Simulation summary

Task: estimate the MS2 result for CaCAs2 (R-3m, no. 166).
Answer: mean atomic volume 30.2 Å3/atom

Q: What does M11 give for AlBN2 (R3m, no. 160) (under uniaxial strain of +1.6% in the [0001] direction, other dimensions fixed)?
A: The calculated Eg^dir is 10.66 eV.

Q: What does PBEsol give for Au4Rb6BrCl (I4/mmm, no. 139)?
A: The incompressibility is 17 GPa.

Task: estimate the GAM result for CuAgHgSnS4 (I-4).
Answer: mean atomic volume 24.8 Å3/atom

Q: What does HSE06 give for ZnPt3V2 (P4/mmm, no. 123) (under uniaxial strain of +1.5% in the [001] direction, other dimensions fixed)?
A: The lowest optical-branch frequency at the BZ center (negative for an imaginary mode) is 63.90 cm⁻¹.

Q: What does rVV10 give for Pt3TeS3Se2 (P3m1, no. 156)?
A: The lowest optical-branch frequency at the BZ center (negative for an imaginary mode) is 30.18 cm⁻¹.

Task: estimate the PBEsol result for PdRh2Sb (I4/mmm, no. 139).
Answer: c13 198.6 GPa, c33 266.1 GPa, c44 100.3 GPa, direction-averaged ωp 4.966 eV, free-carrier plasma energy in the ab plane 4.428 eV and bare c-axis plasma frequency ωp,c 5.897 eV

Q: What does LDA give for Sb2Se2Te (R3m, no. 160) (-1.2% [1-100] uniaxial strain)?
A: The total energy per atom referenced to zero strain is 0.853 meV atom⁻¹ and the σ (uniaxial, tension positive) is -0.801 GPa.

Q: What does PET-OMAD-S (machine-learned potential) give for Sn2AuIrMg4 (P-6m2, no. 187) (remark: without LO-TO splitting)?
A: The highest Γ-point phonon frequency is 302 cm⁻¹.

Task: estimate the MACE-MPA-0 (machine-learned potential) result for AlB2-type ZrB2 (P6/mmm) (+1% biaxial strain in the (10-10) plane, other dimensions held).
Answer: lowest optical-branch frequency at the BZ center (negative for an imaginary mode) 393.9 cm⁻¹

Q: What does PBEsol give for Zn2CdSeTe2 (P2, no. 3) (-1.2% [010] uniaxial strain) (remark: doubtful: the gap is so narrow that the bands may be crossed or inverted)?
A: The calculated Eg^dir is 0.267 eV.

Task: estimate the AM05 result for InZn2AuLa (F222, no. 22).
Answer: calculated VBM–CBM gap 0.00 eV

Task: estimate the LDA result for YLa3O (Pm-3m, no. 221) (under 1 GPa).
Answer: lowest optical-branch frequency at the BZ center (negative for an imaginary mode) 91.55 cm⁻¹

Task: estimate the PET-MAD-S 1.6 (machine-learned potential) result for Ba4N2HCl (R-3m, no. 166).
Answer: incompressibility 38 GPa

Q: What does PBEsol+SOC give for AlB2-type manganese diboride (P6/mmm, no. 191) ([0001]–[11-20] shear strain: +3.38%)?
A: The average DOS within approximately ±0.4 eV of the Fermi level is 0.270 states/eV per atom, the maximum site-projected spin moment is 2.375 Bohr magnetons and the largest orbital moment magnitude on any atom is 0.003 Bohr magnetons.
In the lab, unstrained MnB2 (P6/mmm) shows an ordered moment of 2.6 μB (for Mn, 77 K).

Task: estimate the evGW0@r2SCAN result for AgCNTe (Pnnm, no. 58).
Answer: calculated VBM–CBM gap 3.34 eV

Task: estimate the PET-OMAD-S (machine-learned potential) result for CuIrZr (Cmcm, no. 63) (remark: without LO-TO splitting).
Answer: highest Γ-point phonon frequency 235 cm⁻¹

Task: estimate the r2SCAN result for Sn2Pb2Se2STe (Cm, no. 8) ((001) plane strained biaxially by +2%).
Answer: total energy per atom referenced to zero strain 3.320 meV atom⁻¹ and mean in-plane normal stress in the tension-positive convention 0.811 GPa

Q: What does PBEsol give for SmNaO2 (I4_1/amd, no. 141)?
A: The E_form is -2.58 eV atom⁻¹.

Q: What does r2SCAN give for Co2MoTa3 (Fmm2, no. 42)?
A: The average DOS within approximately ±0.2 eV of the Fermi level is 0.827 states/eV per atom, the direction-averaged ωp is 3.193 eV and the bulk resistivity × MFP, directional mean is 14.11 10⁻¹⁶ Ω m².

Task: estimate the vdW-DF-cx result for Cr2SrC2 (I4/mmm, no. 139).
Answer: mean atomic volume 13.8 Å3/atom

Task: estimate the WC result for Ni2Pd3Mg (P-3m1, no. 164) (remark: doubtful: it includes the strain energy of another functional's geometry).
Answer: E_form -0.19 eV atom⁻¹

Task: estimate the r2SCAN result for Mg4ZnO5 (I4/mmm) (at 6 GPa).
Answer: relative volume change -3.155 %

Task: estimate the PET-OMat-S (machine-learned potential) result for ZnCdMg2Te4 (P3m1, no. 156).
Answer: c44 11.70 GPa, ν_VRH 0.328, polycrystalline longitudinal elastic wave velocity vl 3.463 km s⁻¹, transverse sound velocity vt of the polycrystalline aggregate 1.752 km s⁻¹ and Debye temperature from elastic constants 180.9 K